Simulation summary

- Pd$_{3}$Se$_{2}$ in Cmcm, No. 63, Br$_{\mathrm{Se}}$ center (8-fold site), 1 out of 12: PBEsol DOS near E$_{F}$ (about ±0.4 eV) 0.575 states/eV per atom
- La$_{2}$Ni$_{3}$MnGe$_{4}$ in P-4m2, No. 115, As$_{\mathrm{Ge}}$ center (site 1 of 3), 1 out of 16: r2SCAN DOS near E$_{F}$ (about ±0.4 eV) 0.531 states/eV per atom, DOS spin polarization near E$_{F}$ 3.92 %, total spin moment per cell 14.05 Bohr magnetons, highest spin magnetic moment among all atomic sites 3.807 Bohr magnetons
- Sr$_{2}$Mg$_{2}$SiGe in P4mm, No. 99, neutral V$_{\mathrm{Sr}}$ center (next to 4 Ge, 4 Mg and 1 Si), 24-atom simulation cell: MVS DOS near E$_{F}$ (about ±0.4 eV) 0.360 states/eV per atom
- TaMoS$_{4}$ in Pmma, No. 51: vdW-DF-cx DOS near E$_{F}$ (about ±0.4 eV) 0.485 states/eV per atom
- Sc4PdGa3 in Pmm2: GAM DOS near E$_{F}$ (about ±0.4 eV) 0.862 states/eV per atom
- Pd12In3Sn in P4/mmm, Zn substituting for In (site 1 of 2), 1 in 6: r2SCAN DOS near E$_{F}$ (about ±0.4 eV) 0.690 states/eV per atom
- NbSnS$_{2}$Se$_{2}$ in P-3m1, No. 164, substitutional vanadium on the tin site, 1 out of 4: r2SCAN DOS near E$_{F}$ (about ±0.4 eV) 0.361 states/eV per atom, highest spin magnetic moment among all atomic sites 1.590 Bohr magnetons
- MnCo$_{4}$Ga$_{3}$ in R-3m, No. 166, neutral V$_{\mathrm{Co}}$ center (8-fold site), 32-atom simulation cell: PBEsol DOS near E$_{F}$ (about ±0.4 eV) 0.663 states/eV per atom, DOS spin polarization near E$_{F}$ 25.76 %, highest spin magnetic moment among all atomic sites 3.048 Bohr magnetons